Calculated properties

the reaction CH2C(C)CC(CH)CH2* + O* → CH2C(C)CC(CH)CH* + OH* on Ru(10-15) / RPBE//rev-vdW-DF2 / activation barrier from the separately adsorbed reactants 1.88 eV